DFT results

Within r2SCAN meta-GGA, MoSi2 [P6222] (C40 structure, in tension along [10-10], other stresses relaxed) (remark: treated as a metal, though r2SCAN gives it a small gap) is found to have a separation of the molybdenum–silicon neighbours most extended by the load at 12.5% applied tensile strain of 3.091 Å, a separation of the molybdenum–silicon neighbours most extended by the load at 13.9% applied tensile strain of 3.147 Å, a separation of the molybdenum–silicon neighbours most extended by the load at 15% applied tensile strain of 3.192 Å, a separation of the molybdenum–silicon neighbours most extended by the load at 16.2% applied tensile strain of 3.244 Å and a separation of the molybdenum–silicon neighbours most extended by the load at 17.5% applied tensile strain of 3.307 Å.